Calculated properties

PBEsol gives YPd₂Sb (space group Fm3̄m) a ΔHf of -0.88 eV per atom.

r2SCAN+rVV10 predicts that the (101) surface of CsK2BN2 (space group I4/mmm) (another cut) (remark: may be polar) has a surface energy γ of 0.58 J/m2.

r2SCAN+rVV10 gives Ti₅Te₂S₂ (space group C2/m) a maximum on-site magnetic moment of 0.66 μ_B, a magnetization of 0.00 T, an unsigned degree of spin polarisation at EF of 0.0 % and an energy gain of the FM state over the most stable alternative spin configuration of -24 meV per magnetic atom.

r²SCAN gives rock-salt cadmium oxide (100) a surface energy γ of 0.77 J/m2. In experiments on CdO (Fm-3m), the mean surface energy is 0.5 J/m² (rough surface enthalpy from heat of dissolution of powder, heat of solution calorimetry).

HSE06 predicts that MgBe₂N₂ (space group Pnma) has a calculated Eg (direct) of 5.32 eV.

r²SCAN predicts that Rb4CdO3 (space group R3c) has a mass per unit volume of 4.05 g/cm³ and an E_coh per atom of 2.71 eV per atom.

r2SCAN+rVV10 gives MgSiCl (0001) (space group P3̄m1) an ionization potential (IP) of 3.47 eV.

VASP (LDA) predicts that Sn displaced from its lattice site in InSb at +1% strain has a threshold energy for atomic displacement of 6.68 eV, a threshold electron energy Eth for atomic displacement of 283 keV, a recombination barrier of 0.652 eV and a defect-pair relaxation volume of -17.8 Å^3.

LDA predicts that ZrAsP (space group Pnma) has a mass per unit volume of 6.43 g/cm³ and a density of states at the Fermi energy of 0.15 per eV per atom.

r2SCAN+rVV10 gives Lu₂ScO₃Cl₃ (space group C2/m) a hole self-trapping energy of 0.39 eV and a hole polaron level depth (ε_pol − E_VBM) of 1.52 eV.

r²SCAN predicts that ordered Cs₀.₇₅K₀.₂₅F (space group Pm3̄m) has a magnetic moment per atom of 0.00 Bohr magnetons per atom.

r2SCAN+rVV10 gives La₂AuO₂ (space group I4/mmm) a magnetic moment per atom of 0.00 Bohr magnetons per atom.